crystal, case, theory, remark, result
the reaction O2* → 2 O* on Ru(10-15) precovered with 5.9 C2H5 per nm², 1.35 nm² cell, harmonic transition-state theory on optB88-vdW//rev-vdW-DF2, "the same calculation in rev-vdW-DF2 missed its lab check on clean surfaces' barriers; the layer rearranges into a lower form than its reference; the layer has a lower arrangement that the search missed; the layer rearranges into a higher form than its reference, and a lower one may exist; the search may have missed a lower arrangement of the layer", "300 °C reverse rate constant per site at unit coverages, log10(k/s⁻¹) -17.8"
bilayer of α-In2Se3 (fourfold side down) on α-In2Se3 (fourfold side up) in AcBbA CbBaC stacking, "atomic planes listed from the bottom, A/B/C for anions and a/b/c for cations", HSE06 on r2SCAN+rVV10 geometries, not checked against measurements, "vacuum-aligned VBM (top-side vacuum, at fractional distance 0.30 from Γ to M) -6.953 eV; projected weight of the highest-energy valence band state on layer 1 from the bottom 50 %; projected weight of the highest-energy valence band state on layer 2 from the bottom 50 %; E_C(Γ) − E_vac,top -5.681 eV; layer-projected weight of the conduction band minimum (CBM) on layer 1 from the bottom 50 %; layer-projected weight of the conduction band minimum (CBM) on layer 2 from the bottom 50 %"
an O vacancy in amorphous In-Ga-Zn oxide (In:Ga:Zn = 2:3:1), -, HISS, a learned potential made the glass; not checked against measurements; in r2SCAN it would probably ionise first at most sites; a larger cell would probably lower r2SCAN's barrier at most sites, "site-to-site standard deviation of the minimum single-hop vacancy migration barrier, q = 0 0.51 eV"
amorphous InGaZnO4, "O atom (bonded to 1 In and 3 Zn; 2.74 Å from the defect) at interstitial H (charge -1; as H on metal; nearest metals In at 1.9 Å, In at 2.0 Å, Zn at 3.3 Å, Zn at 3.3 Å and Ga at 3.3 Å)", r2SCAN, such values missed their lab check; a learned potential made the glass; usually not the lowest form at this charge, ¹⁷O QCC (C_Q) 1.64 MHz; quadrupole asymmetry parameter η 0.81
dimerized 2×1 (100) surface of Si0.5Ge0.5 with one hydrogen atom chemisorbed on each dimer atom, "band of the rock of CH3 bonded to Si (mixed with the antisymmetric Si-C stretch of CH3 bonded to Si; the 2nd highest in wavenumber of 3 such; 2 modes per cell) at the reacting site after the step Si-H* + SiMe3(NMe2) → Si-SiMe3* + HNMe2, supercell cross-section 1.2 nm²", r2SCAN+rVV10, one random arrangement of the alloy; the product may have lower forms, contribution of the assigned motion to the band 62 %
F at the asymmetric 60° grain boundary (-9 3 4)/(-5 -1 20) in C11b MoSi2, "lowest-energy configuration from the search, coverage 3.32 nm⁻²", r2SCAN, not checked against measurements; the solute changed the boundary's structure; a lower structure may exist, "total segregation energy divided by the number of solute atoms (from the most stable site in bulk MoSi2, negative if bound) -4.63 eV"
interstitial F in amorphous In-Ga-O with an In/Ga atomic ratio of 1/5, "fluoride site at q = -1, bond lengths F–Ga 2.00 Å and F–In 2.22 Å, E_F at the CBM, referenced to ½F2", HISS, a learned potential made the glass; not checked against measurements; one site in one model, formation energy in charge state -1 -3.93 eV
Si, "Fe_{Si}, charge +1, spin 3/2, about Cs symmetry, nucleus: Si with 3 Si at 2.32 to 2.37 Å and 1 Fe at 2.39 Å, 2.39 Å from the atom with the most spin, mean of 2 alike", PBEsol on HSE06 geometries, not fully relaxed; another electronic state than HSE06's; may be spin-contaminated; not a gapped ground state in this method; sensitive to the k-mesh, spin-up minus spin-down electron count in the atom's Voronoi cell 0.004 electrons
the gas-phase dissociation RuClBr → RuBr + Cl, -, PBE0-D3(BJ)//ωB97X-D3(BJ), not checked against measurements, BDE(0 K) 3.91 eV
"NH3/PtSi(011), Si-terminated (axes b < a < c)", cell cross-section 1.58 nm^2, harmonic free energies on rev-vdW-DF2, "not checked against measurements; rough, and ignores reactions", "thermodynamic equilibrium coverage (T = 200 °C, p = 10 Pa NH3) 0.6 per nm²; thermodynamic equilibrium coverage (T = 300 °C, p = 10 Pa NH3) 0.0 per nm²; thermodynamic equilibrium coverage (T = 400 °C, p = 10 Pa NH3) 0.0 per nm²"
the aqueous cleavage of the Si-Si bond of SiH(OH)2-SiH3 (a cluster model of silicon) by HF2⁻, "3 further explicit waters, etchant at 1 mol/L, associative path", LC-ωPBE-D3(BJ)/SMD//B3LYP-D4, this method missed its lab check; the change with temperature is unreliable, log10 of the per-bond transition state theory rate in s⁻¹ at 80 °C in 1 M etchant 0.0
gas-phase reaction Al(Me-amd)(CH3)2 → Al(CH3)3 + CH3NCNCH3, "Me-amd: N,N'-dimethylacetamidinate", ωB97M(2)//PBE0-D3(BJ), "the same calculation in ωB97M-V missed its lab check on main-group barriers; the saddle lies below the separated products; a bond opens before this saddle, over an unknown barrier", activation enthalpy of an individual reaction step at 298 K 255.4 kJ/mol